First-principles data

| Compound | Space group | Functional | Shear modulus [GPa] | Young's modulus [GPa] |
|---|---|---|---|---|
| orthorhombic BaCd₄Al₁₂TeSe₈S₁₂ | Fmm2 | DFT-r2SCAN | 19 | 47 |
| orthorhombic K₃WS₄ | Pnma | DFT-r2SCAN | 9 | 24 |
| triclinic sodium wolframate | P1̄ | DFT-r2SCAN | 18 | 46 |
| rhombohedral RbZr₄N₅ | R3̄m | DFT-r2SCAN | 97 | 243 |
| orthorhombic Gd₂FeN₃ | Immm | DFT-r2SCAN | 113 | 281 |
| ZrVReO8 | P21 | r2SCAN+rVV10 | 43 | 106 |
| LiAlSnSiN4 | I-4 | DFT-r2SCAN | 96 | 242 |
| orthorhombic Cs₆Cu₃MnTa₂Se₄S₈ | Fddd | DFT-r2SCAN | 8 | 21 |
| Pd4Hg2SbTe2 | P63/mmc | DFT-r2SCAN | 22 | 61 |
| tetragonal Mn₄Fe₃CuAs₄ | P4̄2m | DFT-r2SCAN | 49 | 125 |
| monoclinic NdThGeTaO₈ | C2 | DFT-r2SCAN | 48.7 | 133 |
| monoclinic Be₂B₂PN₅ | C2 | DFT-r2SCAN | 256 | 592 |
| trigonal AgPd₃Hf₄Ti₈S₂₄ | P3̄1m | DFT-r2SCAN | 28 | 74 |
| rhombohedral Cu₇GaAl₆O₁₄ | R3̄ | DFT-r2SCAN | 85 | 220 |
| ReB3 | P-3m1 | DFT-r2SCAN | 260 | 620 |
| orthorhombic Cu₂SiO₃ | Cmc2₁ | DFT-r2SCAN | 27 | 65 |
| monoclinic Ni₃ZnB₂ | C2/m | DFT-r2SCAN | 95 | 248 |
| orthorhombic Sn₃Se₂S | Pnma | r2SCAN+rVV10 | 20 | 49 |
| EuPb2Bi | P4/mmm | r2SCAN+rVV10 | 16 | 43 |
| rhombohedral InZr₃S₆ | R3̄ | r2SCAN+rVV10 | 19 | 48 |
| monoclinic CeHfO₄ | C2/c | DFT-r2SCAN | 69.7 | 181 |
| tetragonal Li₂Ag₄Ca₃Mg₃F₁₈ | P4/mbm | r2SCAN+rVV10 | 37 | 98 |
| cubic Fe₄AlSi₃ | Im3̄m | DFT-r2SCAN | 165 | 407 |
| cubic K₇Hg₄TlTe₄ | P4̄3m | r2SCAN+rVV10 | 9 | 24 |